MoNbTi₂Zr₄Si₈ (#8) / GGA-PBE / density 5.555 g/cm³ / mean distance to the nearest neighbour 2.540 Å / lattice constant a 10.32 Å / lattice constant b 7.477 Å / lattice constant c 8.493 Å / β of the conventional cell 127.2 °